{"compound": "CuRh3Sc4", "space_group": "P4/mmm", "method": "PBEsol", "lowest zone-centre optic mode frequency (negative when imaginary) [cm^-1]": 70.68}
{"compound": "Sn2ZrS6", "space_group": "P-31m", "method": "PET-OMAD-S+D3(BJ) (machine-learned potential)", "lowest zone-centre optic mode frequency (negative when imaginary) [cm^-1]": 45.76}
{"compound": "Ni2MnSc3", "space_group": "P4/mmm", "method": "MACE-MPA-0 (machine-learned potential)", "lowest zone-centre optic mode frequency (negative when imaginary) [cm^-1]": 81.42}
{"compound": "Zn4Cu4Ca", "space_group": "I4/m", "method": "PET-MAD-S 1.6 (machine-learned potential)", "lowest zone-centre optic mode frequency (negative when imaginary) [cm^-1]": 60.88}
{"compound": "Al6Cu3Ir", "space_group": "P3m1", "method": "PBEsol", "lowest zone-centre optic mode frequency (negative when imaginary) [cm^-1]": 80.01}
{"compound": "Be2LiNaP2", "space_group": "P-3m1", "method": "r²SCAN", "lowest zone-centre optic mode frequency (negative when imaginary) [cm^-1]": 110.1}
{"compound": "VPd5Cu4", "space_group": "P4/mmm", "method": "PBEsol", "lowest zone-centre optic mode frequency (negative when imaginary) [cm^-1]": 71.73}
{"compound": "CoZr4", "space_group": "Ibam", "method": "PET-OMat-S (machine-learned potential)", "lowest zone-centre optic mode frequency (negative when imaginary) [cm^-1]": 34.93}
{"compound": "Ba2FeBiO6", "space_group": "Fm-3m", "method": "MACE-MPA-0 (machine-learned potential)", "remark": "not the ground state", "lowest zone-centre optic mode frequency (negative when imaginary) [cm^-1]": -37.20}
{"compound": "RhLaBN", "space_group": "P4/nmm", "method": "PET-OMAD-S (machine-learned potential)", "lowest zone-centre optic mode frequency (negative when imaginary) [cm^-1]": 30.29}
{"compound": "Cu2GeSSe2", "space_group": "Imm2", "method": "PBEsol", "lowest zone-centre optic mode frequency (negative when imaginary) [cm^-1]": 52.27}
{"compound": "Cu2NiCo2", "space_group": "R-3m", "method": "PBEsol", "lowest zone-centre optic mode frequency (negative when imaginary) [cm^-1]": 83.40}
{"compound": "AuY2Si2", "space_group": "P4/mbm", "method": "PBEsol", "lowest zone-centre optic mode frequency (negative when imaginary) [cm^-1]": 44.43}
{"compound": "KGaH2", "space_group": "Cmcm", "method": "PBEsol", "lowest zone-centre optic mode frequency (negative when imaginary) [cm^-1]": 83.17}
{"compound": "Sr3As2", "space_group": "P-3m1", "method": "r²SCAN", "remark": "doubtful: it relaxed to a cell whose proportions differ from the given one's by over 8%", "lowest zone-centre optic mode frequency (negative when imaginary) [cm^-1]": 85.72}
{"compound": "Sc2Te3", "space_group": "R-3", "method": "PBEsol", "lowest zone-centre optic mode frequency (negative when imaginary) [cm^-1]": 72.37}
{"compound": "Al2Cu3Co2", "space_group": "R3m", "method": "PBEsol", "lowest zone-centre optic mode frequency (negative when imaginary) [cm^-1]": 65.22}
{"compound": "CdPbAsP", "space_group": "Cc", "method": "PBEsol", "lowest zone-centre optic mode frequency (negative when imaginary) [cm^-1]": 40.28}
{"compound": "Sc3Pt2Ga3", "space_group": "P-62m", "method": "MACE-MPA-0 (machine-learned potential)", "lowest zone-centre optic mode frequency (negative when imaginary) [cm^-1]": 72.68}
{"compound": "Pd4RuTi3", "space_group": "P4/mmm", "method": "PBEsol", "lowest zone-centre optic mode frequency (negative when imaginary) [cm^-1]": 70.88}
{"compound": "MoSn5", "space_group": "I4/mcm", "method": "PBEsol", "lowest zone-centre optic mode frequency (negative when imaginary) [cm^-1]": 55.38}
{"compound": "InGaBi2", "space_group": "C2/m", "method": "PBEsol", "lowest zone-centre optic mode frequency (negative when imaginary) [cm^-1]": 26.06}
{"compound": "CuNb5", "space_group": "P4/mmm", "method": "PET-OMat-S (machine-learned potential)", "lowest zone-centre optic mode frequency (negative when imaginary) [cm^-1]": 69.15}
{"compound": "NiScLaP2", "space_group": "P6_3mc", "method": "MACE-MPA-0 (machine-learned potential)", "lowest zone-centre optic mode frequency (negative when imaginary) [cm^-1]": 73.56}